DFT results

* BiInO4 in P2/c, (110) surface: DFT (r2SCAN) surface energy per unit area 1.0 J/m^2
* (31-1)-oriented alpha-NaVO3 surface: r²SCAN+rVV10 surface energy per unit area 0.6 J/m^2
* (10-10)-oriented Sc3Si5 surface in No. 189: r²SCAN+rVV10 surface energy per unit area 1.2 J/m^2
* (100)-oriented Ba6ThO8 surface in No. 225: DFT (r2SCAN) surface energy per unit area 0.5 J/m^2
* (20-1)-oriented Ag3GeO4 surface in No. 5: DFT (r2SCAN) surface energy per unit area 0.6 J/m^2
* (10-10)-oriented Th2Mn12P7 surface in No. 174: DFT (r2SCAN) surface energy per unit area 1.5 J/m^2
* (011)-oriented alpha-Cs2MoO4 surface: r²SCAN+rVV10 surface energy per unit area 0.4 J/m^2
* Ba3Bi2(PO4)4 in C2/c, (111) surface: DFT (r2SCAN) surface energy per unit area 0.6 J/m^2
* (110)-oriented NaPH2 surface in No. 15: r²SCAN+rVV10 surface energy per unit area 0.2 J/m^2
* (221)-oriented RuCuBe2 surface in No. 123: DFT (r2SCAN) surface energy per unit area 2.7 J/m^2
* Sb(N3)3 in P-1, (111) surface: r²SCAN+rVV10 surface energy per unit area 0.2 J/m^2
* (1-10)-oriented Y16Mo15O48Te surface in No. 2: r²SCAN+U surface energy per unit area 1.5 J/m^2